When K$_{2}$LiBi in Cmcm, #63 is calculated with DFT-PBEsol, the m$_{h}$* (harmonic average over directions) is 1.388 m_0, the VRH shear modulus G is 8.19 GPa, the isotropic Young's modulus in the Voigt–Reuss–Hill (VRH) scheme is 20.56 GPa, the maximum phonon frequency at Γ (simulation cell) is 418.9 cm^-1, the Poisson's ratio (Voigt–Reuss–Hill average) is 0.255 and the longitudinal sound velocity v$_{l}$ (polycrystalline) is 2.726 km s⁻¹.

When NaAgTe in P4/nmm, #129 is calculated with DFT-PBEsol, the m$_{h}$* (harmonic average over directions) is 0.153 m_0, the VRH shear modulus G is 12.94 GPa, the isotropic Young's modulus in the Voigt–Reuss–Hill (VRH) scheme is 34.34 GPa, the elastic tensor component C$_{11}$ is 64.61 GPa and the elastic tensor component C$_{12}$ is 10.90 GPa.

When Na$_{2}$LiSb in F$\bar{4}$3m, #216 is calculated with MVS, the m$_{h}$* (harmonic average over directions) is 0.380 m_0.

When Cs4Ca2MgZnAs4 in I-42m is calculated with DFT-r2SCAN (remark: doubtful), the m$_{h}$* (harmonic average over directions) is 1.083 m_0.

We ran DFT (LDA) on MgTl$_{2}$Cl$_{4}$ in C2/m, #12 and found that its m$_{h}$* (harmonic average over directions) is 1.048 m_0.

We ran r2SCAN+D3(BJ) on ordered InSe$_{0.5}$S$_{0.5}$ in R3m, #160 and found that its m$_{h}$* (harmonic average over directions) is 0.303 m_0.

When MgNaAgSnS4 in I-4 is calculated with r2SCAN+D3(BJ) (remark: doubtful), the m$_{h}$* (harmonic average over directions) is 2.307 m_0.

We ran DFT (LDA) on KAgMgS$_{2}$ in P2/c, #13 (remark: doubtful: it relaxed to a cell whose proportions differ from the given one's by over 8%) and found that its m$_{h}$* (harmonic average over directions) is 0.914 m_0.

When MgZn5S3Se3 in P3m1 is calculated with DFT (LDA), the m$_{h}$* (harmonic average over directions) is 0.321 m_0.

We ran optPBE-vdW on KMg$_{2}$GaO$_{4}$ in I$\bar{4}$2m, #121 (remark: doubtful) and found that its m$_{h}$* (harmonic average over directions) is 5.437 m_0.

When CaYCuSe$_{3}$ in Cmcm, #63 is calculated with vdW-DF-cx, the m$_{h}$* (harmonic average over directions) is 0.554 m_0.

We ran DFT (LDA) on LiTlZrF$_{6}$ in P312, #149 and found that its m$_{h}$* (harmonic average over directions) is 1.290 m_0.

When ordered MgSn$_{0.5}$Si$_{0.5}$P$_{2}$ in I$\bar{4}$, #82 is calculated with DFT (LDA), the m$_{h}$* (harmonic average over directions) is 0.443 m_0, the VRH shear modulus G is 30.06 GPa, the isotropic Young's modulus in the Voigt–Reuss–Hill (VRH) scheme is 79.02 GPa, the maximum phonon frequency at Γ (simulation cell) is 467.4 cm^-1, the energy relative to the composition-weighted average of MgSiP$_{2}$ and MgSnP$_{2}$ in their I$\bar{4}$2d forms is 3.320 meV per atom and the Poisson's ratio (Voigt–Reuss–Hill average) is 0.314.

We ran MS2 on Al$_{2}$CS in P$\bar{4}$m2, #115 and found that its m$_{h}$* (harmonic average over directions) is 0.490 m_0.

We ran DFT-r2SCAN on KAg$_{2}$PO$_{4}$ in I$\bar{4}$2m, #121 and found that its m$_{h}$* (harmonic average over directions) is 1.140 m_0.

When ordered Cd$_{0.5}$Zn$_{0.5}$S$_{0.75}$Se$_{0.25}$ in P3m1, #156 is calculated with MS1, the m$_{h}$* (harmonic average over directions) is 0.421 m_0.

When LuMgPO in R$\bar{3}$m, #166 is calculated with DFT-r2SCAN, the m$_{h}$* (harmonic average over directions) is 0.616 m_0.

When RbK2TlI4 in P2/m is calculated with AK13 (remark: doubtful), the m$_{h}$* (harmonic average over directions) is 2.716 m_0.

We ran DFT-r2SCAN on ordered Al$_{0.25}$Ga$_{0.75}$P$_{0.25}$As$_{0.25}$Sb$_{0.5}$ in Pm, #6 and found that its m$_{h}$* (harmonic average over directions) is 0.126 m_0, its maximum phonon frequency at Γ (simulation cell) is 381.9 cm^-1 and its energy relative to the composition-weighted average of Ga$_{4}$PAsSb$_{2}$ and Al$_{4}$PAsSb$_{2}$ in their Amm2 forms is 2.492 meV per atom.

We ran DFT-PBEsol on ordered Ba$_{0.75}$Sr$_{0.25}$C$_{2}$ in C2, #5 (remark: doubtful: two programs disagree under PBEsol) and found that its m$_{h}$* (harmonic average over directions) is 4.634 m_0.

We ran DFT-r2SCAN on Mg$_{5}$CdS$_{2}$Se$_{4}$ in P1, #1 and found that its m$_{h}$* (harmonic average over directions) is 0.584 m_0.

We ran DFT-r2SCAN on KTlAg$_{4}$Nb$_{2}$S$_{8}$ in Pm, #6 (remark: doubtful: it relaxed to a cell whose proportions differ from the given one's by over 8%) and found that its m$_{h}$* (harmonic average over directions) is 1.369 m_0.

When CdNiC$_{2}$O$_{6}$ in R$\bar{3}$, #148 is calculated with DFT-r2SCAN, the m$_{h}$* (harmonic average over directions) is 1.810 m_0 and the max. atomic spin moment m$_{s}$ is 1.714 Bohr magnetons.

We ran DFT-PBEsol on ordered Cs$_{0.6}$Li$_{0.4}$I in Imm2, #44 and found that its m$_{h}$* (harmonic average over directions) is 0.900 m_0, its VRH shear modulus G is 6.33 GPa, its isotropic Young's modulus in the Voigt–Reuss–Hill (VRH) scheme is 16.26 GPa, its Poisson's ratio (Voigt–Reuss–Hill average) is 0.284 and its longitudinal sound velocity v$_{l}$ (polycrystalline) is 2.196 km s⁻¹.

When LiLa$_{2}$NbO$_{6}$ in R3, #146 is calculated with DFT-r2SCAN (remark: doubtful), the m$_{h}$* (harmonic average over directions) is 1.534 m_0.

When ordered In$_{0.5}$Ga$_{0.5}$YN$_{2}$ in R3m, #160 is calculated with DFT-r2SCAN, the m$_{h}$* (harmonic average over directions) is 0.430 m_0.

When In$_{3}$Al$_{3}$As$_{5}$Sb in Cm, #8 is calculated with DFT-HSE06, the m$_{h}$* (harmonic average over directions) is 0.169 m_0.

When Sr$_{2}$InBiO$_{6}$ in C2/m, #12 is calculated with r2SCAN+D3(BJ) (remark: doubtful), the m$_{h}$* (harmonic average over directions) is 0.853 m_0.

When GaZn$_{2}$SbSO$_{5}$ in P1, #1 is calculated with DFT-PBEsol, the m$_{h}$* (harmonic average over directions) is 1.009 m_0, the VRH shear modulus G is 50.88 GPa, the isotropic Young's modulus in the Voigt–Reuss–Hill (VRH) scheme is 134.6 GPa, the Poisson's ratio (Voigt–Reuss–Hill average) is 0.323 and the longitudinal sound velocity v$_{l}$ (polycrystalline) is 5.749 km s⁻¹.

When Li$_{3}$VSe$_{4}$ in P$\bar{4}$3m, #215 is calculated with M11-L, the m$_{h}$* (harmonic average over directions) is 1.833 m_0.

We ran DFT-r2SCAN on KSnAs in P3m1, #156 and found that its m$_{h}$* (harmonic average over directions) is 0.382 m_0.

When B$_{4}$AsP$_{3}$ in P$\bar{4}$3m, #215 is calculated with AM05, the m$_{h}$* (harmonic average over directions) is 0.272 m_0, the VRH shear modulus G is 153.7 GPa, the isotropic Young's modulus in the Voigt–Reuss–Hill (VRH) scheme is 349.9 GPa, the maximum phonon frequency at Γ (simulation cell) is 785.9 cm^-1, the energy relative to the composition-weighted average of BP and BAs in their F$\bar{4}$3m forms is 11.69 meV per atom and the Poisson's ratio (Voigt–Reuss–Hill average) is 0.138.